Crystal; Space group; Case; Method; Remark; Result
Sr2Pd; I4/mcm; (100) surface, 7.4 Å film; SCAN+rVV10; doubtful: it includes the strain energy of another functional's geometry; surface energy γ 0.4 J m⁻²
La₄Pd₃PtGe₄N₄; No. 121; -; PBEsol; -; "DOS within ~0.4 eV of E_F 0.368 states/eV per atom; LaPdGeN–LaPtGeN mixing energy (P4/nmm endmembers as reference) -2.954 meV/atom"
Mg₂IrAl₃; No. 166; neutral iridium vacancy defect (v(Ir)), supercell size: 24 atoms, reference: pure elements; PBEsol; -; ΔE_f 2.3 eV
trirutile WV₂O₆; -; chromium replacing tungsten (Cr(W)), 1 in every 4 substituted; r2SCAN+rVV10; -; "DOS within ~0.4 eV of E_F 0.327 states/eV per atom; spin polarisation near the Fermi level 98.78 %; M_tot per cell 16 μ_B; maximum site-projected spin moment 2.463 μ_B"
ScBi₂S₄Cl(0 1 0) surface; No. 12; 3.9 Å thick; r2SCAN+D3(BJ)-ATM; -; conduction band minimum below the vacuum level 4.2 eV
Au₁₂Ge(0 0 1) surface; No. 204; 3.8 Å thick; PBEsol; doubtful; DOS within ~0.2 eV of E_F 0.433 states/eV per atom
Mg₂CuNiGe₂(0 1 0) surface; No. 72; 6.2 Å thick; r2SCAN; -; surface energy γ 0.9 J m⁻²
CaAgGe₂; -; film with its surfaces parallel to the (010) planes, thickness ≈ 8 Å, indices referred to the ordered cell, Au substituted for the outermost Ag; HSE06; -; DOS within ~0.2 eV of E_F 0.389 states/eV per atom
CaMg6Y2; P-31m; neutral Ca vacancy, 54-atom cell; OFR2; -; DOS within ~0.4 eV of E_F 0.857 states/eV per atom
YSeO₃F; No. 11; -; r2SCAN; -; V/N 17 Å³ per atom
GeSi7C7Sn; Cm; neutral Si-on-C antisite (site 2 of 7), 48-atom cell, from the pure elements; rMS-RPBEl; doubtful: it includes the strain energy of another functional's geometry; ΔE_f 3.0 eV
Ba₂Cu₃O₅(1 0 0) surface; No. 65; 4.0 Å thick; optPBE-vdW; -; E_vac − E_F 4.2 eV
Zn₇Ga₃; No. 2; -; LDA; doubtful: it includes the strain energy of another functional's geometry; E_f 0.1 eV atom⁻¹
BaSiF₆; No. 225; -; PET-MAD-S 1.6 (machine-learned potential); -; wavenumber of the lowest-lying optical phonon at the Brillouin zone centre (negative if imaginary) -48.52 cm^-1
ordered In₀.₅Al₀.₅S; No. 2; -; HSE06; -; V/N 26 Å³ per atom
ZrCo₃Si₂; No. 191; neutral carbon interstitial defect (Cᵢ), supercell size: 36 atoms, reference: pure elements; LDA; doubtful: it includes the strain energy of another functional's geometry; ΔE_f 1.1 eV
Cd₃SSeTe; No. 9; -; EV93; -; average electron effective mass 0.13 m_e
ScTiP; No. 129; -; PET-OMAD-S (machine-learned potential); -; E_f -1.2 eV atom⁻¹
Ta2ZnBr6; C2/m; -; r2SCAN+D3(BJ); -; avg. distance from Br to its 3 NNs 2.687 Å
SrSiVBiO₈; No. 143; -; r2SCAN; -; maximum zone-centre vibrational frequency of the computational cell 968.6 cm^-1
YBiO₂I₂; -; bromine replacing iodine (Br(I)) (next to 1 Bi, 4 I, 4 O and 4 Y) in a sheet, 1 in every 8 substituted; r2SCAN; -; "theoretical largest energy gap near the Fermi level 2.311 eV; theoretical ε(lowest unoccupied) − ε(highest occupied) 2.311 eV"
V3CrMn; Cmcm; (001) surface, 4.0 Å film; r2SCAN; -; DOS within ~0.2 eV of E_F 1.338 states/eV per atom
Mg3Nb6O11; P-3m1; Gd substituting for Nb, 1 in 12; revM11; -; "theoretical largest energy gap near the Fermi level 0.243 eV; theoretical ε(lowest unoccupied) − ε(highest occupied) 0.000 eV"
Al₃Ga₃As₂Sb₄; No. 21; -; SevenNet-l3i5 (machine-learned potential); -; V/N 23 Å³ per atom